Computed values

- m-HfO₂, N(O)–Sc(Hf) pair, charge -1, spin 1/2, on the O site with 4 Hf at a mean 2.20 Å, about C1 symmetry, nucleus: Sc with 6 O at 2.02 to 2.24 Å and 1 N at 2.53 Å, part of the defect, 2.53 Å from the atom with the most spin: PBEsol on HSE06 geometries (remark: not checked against measurements; this charge is never the stable one) nuclear quadrupole coupling constant of ⁴⁵Sc -11.2 MHz
- wurtzite AlN [P63mc], Sc on Al's site next to a vacancy of Al, charge -1, spin 1, about Cs symmetry, nucleus: Sc with 5 N at 1.96 to 2.73 Å, part of the defect, 4.32 Å from the atom with the most spin: PBEsol on HSE06 geometries (remark: not checked against measurements) nuclear quadrupole coupling constant of ⁴⁵Sc -28.8 MHz
- alpha-Al₂O₃ [R3̄c, No. 167], point defect Sc(Al), charge +1, spin 1/2, about C1 symmetry, nucleus: Sc with 6 O at 1.98 to 2.12 Å, part of the defect, 4.29 Å from the atom with the most spin: HSE06 (remark: not checked against measurements) nuclear quadrupole coupling constant of ⁴⁵Sc -18.4 MHz, η 0.40
- HfSiO4 [I41/amd], Sc on Hf's site, charge +1, spin 1, about C1 symmetry, nucleus: Sc with 8 O at 2.05 to 2.77 Å, part of the defect, 2.29 Å from the atom with the most spin: HSE06 (remark: not checked against measurements; a lower, rearranged state exists) nuclear quadrupole coupling constant of ⁴⁵Sc -17.5 MHz, η 0.48
- MgO, Sc(Mg)–V(Mg) pair, charge +1, spin 1, about C2v symmetry, nucleus: Sc with 6 O at 2.04 to 2.18 Å, part of the defect, 4.6 Å from the atom with the most spin: DD-PBE0 on HSE06 geometries (remark: not checked against measurements; HSE06, which gave the structure, may spread the hole too far) nuclear quadrupole coupling constant of ⁴⁵Sc 7.51 MHz
- monoclinic ZrO₂, Sc(Zr)–Ta(Zr) pair, charge -1, spin 1/2, about C1 symmetry, nucleus: Sc with 7 O at 2.07 to 2.36 Å, part of the defect, 3.27 Å from the atom with the most spin: PBEsol on HSE06 geometries (remark: not checked against measurements) nuclear quadrupole coupling constant of ⁴⁵Sc -9.60 MHz